DFT results

* orthorhombic tricopper germanide: PBEsol atomic volume 12.2 Å^3/atom